Simulation summary

Within rev-vdW-DF2 + harmonic transition-state theory, nitrogen in-diffusion at Mo(100) (1.3 × 10¹⁴ N atoms/cm², migration from the most favorable site no deeper than 2.15 Å to the most favorable one 2.15–4.3 Å deep) (remark: this method missed its lab check; run without spin, though it may be magnetic) is found to have a log10 of the rate coefficient in 1/s at 200 °C of -3.5, a log10 of the rate coefficient in 1/s at 300 °C of -0.6 and a log10 of the rate coefficient in 1/s at 400 °C of 1.4.
fluorine in-diffusion at Cu(111) (5.9 F/nm² (3/cell), weakest-bound adatom, surface → subsurface (≤ 2.15 Å deep), most stable site of each, rest on the surface) was studied in r2SCAN+rVV10 + harmonic transition-state theory on rescaled rev-vdW-DF2 geometries and vibrations (remark: not checked against measurements; a lower route may have been missed; rough, as the saddle is mainly a motion of other atoms; the saddle leads to a state with another adatom moved), where its log10 of the rate coefficient in 1/s at 200 °C equals -14.6, its log10 of the rate coefficient in 1/s at 300 °C equals -9.9 and its log10 of the rate coefficient in 1/s at 400 °C equals -6.6.